First-principles data

At the r2SCAN+rVV10 level, a regular Si-O bond near the interface of SiO2 on the polar faces of GaN (1.3 Å into the amorphous SiO2 from interface 1, the Ga face, (0001), of GaN against SiO2, total charge 0, reaction: Si-O + H2O → Si-OH + H-O) (remark: one path at one site in one model; an end point may not be fully relaxed; the products have a lower arrangement; not checked against measurements) shows an E$_{FS}$ relative to neutral site + H$_{2}$O(g) of -1.46 eV.

According to HSE06 hybrid DFT, a regular Si-O bond near the interface of HfO2/SiO2 on Si0.75Ge0.25(001) strained to Si (0.5 Å into the amorphous SiO2 from interface 1, the upper (001) face of Si0.75Ge0.25 against SiO2, total charge 0, reaction: Si-O + H2O → Si-OH + H-O) (remark: one path at one site in one model; may include a change elsewhere in the stack; the end differs between HSE06 and r2SCAN; not checked against measurements) has an E$_{FS}$ relative to neutral site + H$_{2}$O(g) of 0.25 eV.